DFT results

compound, system, functional, remark, result
dried a-SiO2 substrate with strained Si exposed at the surface and free OH at 1.4 groups/nm², "reaction [C6H5N]H* + HfCl4 → [C6H5N]HfCl3* + HCl at a full inhibitor layer of aniline (bound by aniline → C6H6N* + H*; 1.4 per nm²), surface cell area 1.45 nm², p = 10 Pa", transition-state theory on HSE06-D3(BJ)//r²SCAN+rVV10, "not checked against measurements; from a constrained structure, not a true saddle; one patch of a glass that a learned potential made; the slab has a lower form; with estimated vibrations", decadic logarithm of the rate coefficient in s⁻¹ for reaction out of the adsorbed state at 250 °C -2.5
bare Ru(0001), "reaction [C2H3O2]* + MoCl5 → Cl* + [C2H3O2]MoCl4* at a full inhibitor layer of acetic acid (bound by AcOH → C2H3O2* + ½ H2; 7.6 per nm²), 1.57 nm² cell, gas at 10 Pa", transition-state theory on optB88-vdW//r²SCAN+rVV10, "not checked against measurements; each molecule is taken to wait as the bound ion; the adsorbed precursor is ionized, so this holds only at about one per cell; with estimated vibrations", decadic logarithm of the rate coefficient in s⁻¹ for reaction out of the adsorbed state at 400 °C -6.9